Calculated properties

Within PBEsol on HSE06 geometries, B on Ga's site next to P on N's site in wurtzite GaN (P63mc) (charge +1, spin 1/2, about Cs symmetry, nucleus: Ga with 4 N at 1.95 to 2.09 Å, 3.1 Å from the atom with the most spin) (remark: this charge is never the stable one; the isotropic part lacks core polarization) is found to have an isotropic hyperfine parameter a(⁶⁹Ga) of -16.8 MHz and a ⁶⁹Ga anisotropic hyperfine parameter b (A∥ = a + 2b) of 1.85 MHz.

The point defect Mo_Ga in monoclinic Ga2O3 (charge +1, spin 1, on the Ga site with 6 O at a mean 2.00 Å, about C1 symmetry, nucleus: Ga with 6 O at 1.92 to 2.08 Å, 3.09 Å from the atom with the most spin) was studied in PBEsol on HSE06 geometries (remark: the isotropic part lacks core polarization), where its isotropic hyperfine parameter a(⁶⁹Ga) equals 120 MHz and its ⁶⁹Ga anisotropic hyperfine parameter b (A∥ = a + 2b) equals 1.81 MHz.